DFT results

When RbIn2CrF6 (Pnnm) is calculated with r2SCAN+U, the electrons per atom (filled shells, Cr 3d) is 3.9, the band centre from the valence band top (filled shells, Cr 3d) is -2.87 eV, the electrons per atom (filled shells, F 2p) is 5.6 and the band centre from the valence band top (filled shells, F 2p) is -4.40 eV.
When Tm2CoGe2 (C2/m) is calculated with DFT (r2SCAN), the electrons per atom (filled shells, Ge 4p) is 3.0 and the band centre from the Fermi level (filled shells, Ge 4p) is -2.99 eV.
When AgInGaSn (Pmm2) is calculated with DFT (r2SCAN), the electrons per atom (filled shells, Sn 5p) is 2.4 and the band centre from the Fermi level (filled shells, Sn 5p) is -3.25 eV.
We ran r2SCAN+U on Ba4FeTi2O10 (Cmce) and found that its electrons per atom (filled shells, O 2p) is 5.1 and its band centre from the valence band top (filled shells, O 2p) is -2.27 eV.